DFT results

Within GFN1-xTB (tight binding), zinc-blende AlAs is found to have a maximum zone-centre vibrational frequency of the computational cell of 352.3 cm⁻¹.

Within PBE, O substituting for N in wurtzite InN (P63mc) (1 in 18) is found to have a substitutional energy of -2.6 eV.